We ran r2SCAN ΔSCF on r2SCAN+rVV10 geometries on an In atom (bonded to 3 C, and to 2 N and Al of the surface) of intact adsorbed InMe3 on clean (10-10)-oriented AlN surface (adsorbate coverage of 1.08 per nm²) (remark: not checked against measurements; partly dissociated, with a bond stretched by over 18%; at best metastable, as a reacted form is lower) and found that its In 3d5/2 BE shift (ref. In with 3 C neighbors in InMe3 gas) is -0.47 eV, its initial-state part of the In 3d5/2 shift (relative to In bonded to 3 C in gaseous InMe3) is 1.07 eV and its final-state (screening) part of the In 3d5/2 shift (relative to In bonded to 3 C in gaseous InMe3) is -1.54 eV.

We ran r2SCAN ΔSCF on r2SCAN+rVV10 geometries on an In atom (bonded to 4 Mo of the surface) of reacted InCl3 (split into In (on Mo) and 3 × Cl (on Mo)) on pristine Mo(110) (adsorbate coverage of 0.89 per nm²) (remark: not checked against measurements; other products may be lower) and found that its XPS chemical shift of In 3d5/2 vs. In bonded to 3 Cl in InCl<sub>3</sub>(g) (adsorbate-free surface work function added) is -5.46 eV, its In 3d5/2 binding-energy shift excluding final-state relaxation, with the pre-adsorption surface work function added (reference: In bonded to 3 Cl in gas-phase InCl<sub>3</sub>) is -1.77 eV and its relaxation contribution to the In 3d5/2 chemical shift relative to In bonded to 3 Cl in the free InCl<sub>3</sub> molecule, after addition of the adsorbate-free substrate's work function is -3.69 eV.

When a surface In atom (bonded to 5 O; 1.4 Å below the surface's top heavy atom) of amorphous InGaZnO4 with 6.9 OH per nm² is calculated with PBEsol ΔSCF on r2SCAN+rVV10 geometries (remark: its lab check passed, but had no case like this; one small patch, and a learned potential made the glass; the surface is metastable, as it has a lower form), the In 3d5/2 chemical shift referenced to the substrate's own In 3d5/2 line is 0.70 eV.

When an In atom (bonded to 3 C, and to O of the surface) of intact adsorbed InEt3 on hydroxylated (0001) surface of α-Al<sub>2</sub>O<sub>3</sub> with a bridging OH density of 15.3 nm⁻² (adsorbate coverage of 0.73 per nm²) is calculated with r2SCAN ΔSCF on r2SCAN+rVV10 geometries (remark: not checked against measurements), the core-level In 3d5/2 binding-energy shift (relative to In bonded to 3 C in gaseous InEt3) is -1.94 eV, the initial-state part of the In 3d5/2 shift (relative to In bonded to 3 C in gaseous InEt3) is -1.02 eV and the final-state (screening) part of the In 3d5/2 shift (relative to In bonded to 3 C in gaseous InEt3) is -0.92 eV.

We ran PBEsol ΔSCF on r2SCAN+rVV10 geometries on an In atom (in C2H6In; bonded to 2 C, and to 2 O of the surface) of the adsorbed product of the step O-H* + InMe3 → O-InMe2* + CH4 on α-cristobalite SiO<sub>2</sub>(101) surface with 4.9 single silanol groups per nm² (adsorbate coverage of 0.61 per nm²) (remark: not checked against measurements; the product may have lower forms) and found that its In 3d5/2 BE shift (ref. In with 3 C neighbors in InMe3 gas) is -0.10 eV.

When a surface In atom (bonded to 3 P, and to Cl of the adsorbate; 0.3 Å below the adsorbate-free surface's top heavy atom) beside the adsorbed product of the step HfCl4 → HfCl3* + Cl* on clean (110)-oriented InP surface (adsorbate coverage of 0.68 per nm²) is calculated with HSE06 ΔSCF on r2SCAN+rVV10 geometries (remark: its lab check passed, but had no case like this; the product may have lower forms), the In 3d5/2 chemical shift referenced to the substrate's own In 3d5/2 line is 0.08 eV.

We ran PBEsol ΔSCF on r2SCAN+rVV10 geometries on an In atom (in C2H6In; bonded to 2 C, and to O and Ge of the surface) of reacted InMe3 (split into C2H6In (on Ge and O) and CH3 (on Si)) on Si<sub>0.5</sub>Ge<sub>0.5</sub>(100) surface with OH bound to the Si atom and H to the Ge atom of each dimer, on alternating sides of the row (adsorbate coverage of 0.82 per nm²) (remark: not checked against measurements; one random arrangement of the alloy; other products may be lower) and found that its In 3d5/2 BE shift (ref. In with 3 C neighbors in InMe3 gas) is -1.76 eV.

We ran RPBE ΔSCF on r2SCAN+rVV10 geometries on an In atom (bonded to 3 Cl, and to Ni of the surface) of intact adsorbed InCl3 on clean (110)-oriented NiAl surface (adsorbate coverage of 1.08 per nm²) (remark: not checked against measurements) and found that its XPS chemical shift of In 3d5/2 vs. In bonded to 3 Cl in InCl<sub>3</sub>(g) (adsorbate-free surface work function added) is -4.05 eV.

When a surface In atom (bonded to 3 O and 3 F; 1.5 Å below the surface's top heavy atom) of fluorinated (111) face of bixbyite-structured In<sub>2</sub>O<sub>3</sub> carrying 3.4 bridging fluorine atoms per square nanometer is calculated with PBEsol ΔSCF on r2SCAN+rVV10 geometries (remark: its lab check passed, but had no case like this), the In 3d5/2 chemical shift referenced to the substrate's own In 3d5/2 line is 0.87 eV.

When an In atom (in CH3In; bonded to C, and to 3 Ir of the surface) of reacted InMe3 (split into CH3In (on Ir) and 2 × CH3 (on Ir)) on pristine Ir(111) (adsorbate coverage of 0.98 per nm²) is calculated with r2SCAN ΔSCF on r2SCAN+rVV10 geometries (remark: not checked against measurements; other products may be lower), the core-level In 3d5/2 binding-energy shift (relative to In bonded to 3 C in gaseous InMe3, after adding the adsorbate-free surface's work function) is -1.15 eV, the initial-state part of the In 3d5/2 shift (relative to In bonded to 3 C in gaseous InMe3, after adding the adsorbate-free surface's work function) is 1.91 eV and the final-state (screening) part of the In 3d5/2 shift (relative to In bonded to 3 C in gaseous InMe3, after adding the adsorbate-free surface's work function) is -3.06 eV.

When an In atom (in C2H6In; bonded to 2 C, and to 3 Rh of the surface) of the adsorbed product of the step InMe3 → InMe2* + Me* on pristine Rh(111) (adsorbate coverage of 1.01 per nm²) is calculated with PBEsol ΔSCF on r2SCAN+rVV10 geometries (remark: not checked against measurements; the product may have lower forms), the core-level In 3d5/2 binding-energy shift (relative to In bonded to 3 C in gaseous InMe3, after adding the adsorbate-free surface's work function) is -1.86 eV.

When an In atom (in C2H6In; bonded to 2 C, and to 3 Ru of the surface) of the adsorbed product of the step InMe3 → InMe2* + Me* on pristine Ru(0001) (adsorbate coverage of 0.99 per nm²) is calculated with r2SCAN ΔSCF on r2SCAN+rVV10 geometries (remark: not checked against measurements; the product may have lower forms), the core-level In 3d5/2 binding-energy shift (relative to In bonded to 3 C in gaseous InMe3, after adding the adsorbate-free surface's work function) is -2.02 eV, the initial-state part of the In 3d5/2 shift (relative to In bonded to 3 C in gaseous InMe3, after adding the adsorbate-free surface's work function) is 0.94 eV and the final-state (screening) part of the In 3d5/2 shift (relative to In bonded to 3 C in gaseous InMe3, after adding the adsorbate-free surface's work function) is -2.96 eV.

We ran PBEsol ΔSCF on r2SCAN+rVV10 geometries on an In atom (in C2H6In; bonded to 2 C, and to Ge of the surface) of reacted InMe3 (split into C2H6In (on Ge) and CH3 (on Ge)) on pristine p(2×2)-reconstructed Ge(100) with buckled dimers (adsorbate coverage of 0.78 per nm²) (remark: not checked against measurements; other products may be lower) and found that its In 3d5/2 BE shift (ref. In with 3 C neighbors in InMe3 gas) is -1.35 eV.

We ran PBEsol ΔSCF on r2SCAN+rVV10 geometries on an In atom (in CH4InO; bonded to O and C, and to 2 O of the surface) of the adsorbed product of the step O-InMe2* + H2O → O-InMe(OH)* + CH4 (earlier: InMe3 binds at O-H and loses Me as CH4) on hydroxylated wurtzite ZnO(0001), with 5.6 bridging OH per nm² (coverage 0.92 per nm²) (remark: not checked against measurements; the slab has an unscreened polarization field; the product may have lower forms) and found that its In 3d5/2 BE shift (ref. In with 3 C neighbors in InMe3 gas) is -2.70 eV.